DFT results

* initially bare Si0.5Ge0.5(100), with buckled dimers (p(2×2)), after adsorbing 4.9 HF per nm², removal of one surface atom as SiF3(g), 1.23 nm² cell: r2SCAN+rVV10 (remark: not checked against measurements; a rebuilt layer, which a real surface needn't reach; an upper bound; one random arrangement of the alloy) ΔE_rem (minimum over sites found, any ligands supplied by the surface) 3.26 eV
* HfO2:La (Pca2₁, 6.25% cation-site substitution, 1.56% of O sites vacant for charge balance), stress-free, one quasi-random Hf30La2O63 cell, single domain, axis 1 the long one and 3 along the polarization as counted from fluorite: r2SCAN+rVV10 (remark: not checked against measurements) d33 -2.3 pm/V, d31 -2.8 pm/V, d32 -2.2 pm/V, d15 -3.5 pm/V, d24 6.3 pm/V, d33,f of a substrate-clamped film along the c axis -3.93 pm/V
* C11b MoSi2(110) / 4 atomic planes of hcp Ti(0001) / C11b MoSi2(110) junction, listed from the bottom up, matched at 3:7:3 surface cells, strained by up to 0.6%, each crystal's close-packed rows turned from the last one's by 19° then 19°: DFT-r2SCAN (remark: this method missed its lab check; an idealized interface) Dupré work of adhesion W_A between Ti and the MoSi2 on top of it 4.00 J/m²
* amorphous In-Ga-Zn oxide (In:Ga:Zn = 10:1:1), O atom (neighbours In at 2.11 Å (which has 5 O), In at 2.23 Å (4 O), In at 2.25 Å (5 O), In at 2.34 Å (5 O); 2.09 Å from the defect) at an O vacancy (charge +2; the missing O was bonded to 4 In; nearest metals In at 2.1 Å, In at 2.3 Å, In at 2.7 Å, In at 2.9 Å and In at 3.2 Å): DFT-r2SCAN (remark: not checked against measurements; a learned potential made the glass; without the cell's charged background, about 0.2 eV higher per unit of positive charge; with the core hole its sign may differ) initial-state O 1s core-level shift (CLS) from the mean O binding energy in the defect-free film 0.88 eV, initial-state O 1s core-level binding energy shift relative to the same atom in the defect-free structure 0.91 eV